Computed values

Compound, Space group, Functional, Result
Pt2 Sc1 Ta1, Amm2, r²SCAN, imaginary part of the dielectric constant due to interband transitions at 3 eV 13; imaginary part of the dielectric constant due to interband transitions at 5 eV 13
N2 Sc1 Ti1, R-3m, r²SCAN, imaginary part of the dielectric constant due to interband transitions at 0.5 eV 14; imaginary part of the dielectric constant due to interband transitions at 0.75 eV 3.7; imaginary part of the dielectric constant due to interband transitions at 1 eV 3.3; imaginary part of the dielectric constant due to interband transitions at 1.25 eV 3.9; imaginary part of the dielectric constant due to interband transitions at 1.5 eV 3.0; imaginary part of the dielectric constant due to interband transitions at 2 eV 2.3